Simulation summary

Ga5P3As2 (R3m, No. 160), ε_biax = +1.2% in the (0001) plane by PW91 → me* 0.06 m0
MgCdGe2O4 (P4mm) by r2SCAN+rVV10 → me* 0.51 m0
Pb2HfTiO6 (Amm2, No. 38) by DFT-PBEsol (remark: doubtful) → me* 0.77 m0
Y3AlO6 (R3, No. 146), ε_[11-20] = -1.2%, uniaxial by DFT-PBEsol → me* 0.54 m0